With r2SCAN meta-GGA, we obtain for the Y-Mg-Pt-Al compound Y2MgPt4Al3 (P-4m2) an energy of formation of -1.13 eV/atom.

With r2SCAN meta-GGA, we obtain for the strontium nickel gold nitride Sr2NiAuN (P4/mmm) an energy of formation of -0.68 eV/atom.